CdZn2S2Se (R3m, rhombohedral), (11-20) facet, 3.9-Å-thick slab; GW (G0W0 from PBEsol); calculated direct band gap: 4.732 eV
Zr3VTe8 (R-3m, rhombohedral), Bi incorporated on the Te sublattice (next to 1 V and 2 Zr), on 1 of 16 sublattice sites; rVV10; substitutional energy: 1.31 eV
AgBSe2, slab model of the (110) surface, about 8 Å thick, orientation given in the ordered crystal's axes, with sulfur in place of the outermost selenium; DFT (r2SCAN); electron affinity χ: 3.64 eV
Ir2PdGa3 (P4/mmm, tetragonal); DFT (PBEsol); softest optical mode frequency at q = 0 (negative if unstable): 53.61 cm-1